Calculated properties

MACE-MPA-0 (machine-learned potential) gives Pb2AlNbO6 (P4/mmm) a volume of 12.8 Å³/atom.

DFT (PBEsol) predicts that Li3Zr3Pd2PtGa3 (Imm2) has a volume of 15.4 Å³/atom.

DFT (PBEsol) predicts that BeAg2SnO4 (I-4) has a volume of 12.8 Å³/atom.

WC predicts that Pt3Cd2Cu (P-3m1) has a volume of 15.7 Å³/atom.

r2SCAN meta-GGA predicts that ScZrN2 (P4/mmm) (-0.5% uniaxial strain parallel to [110]) has a volume of 11.7 Å³/atom.

SevenNet-0 (machine-learned potential) predicts that Pb6SSe3Te2 (Pmm2) has a volume of 31.4 Å³/atom.

PBEsol+D3 predicts that Cd5MgS4Te2 (P3m1) has a volume of 26.7 Å³/atom.

SevenNet-l3i5 (machine-learned potential) predicts that HfTaIr2 (Pm) has a volume of 17.2 Å³/atom.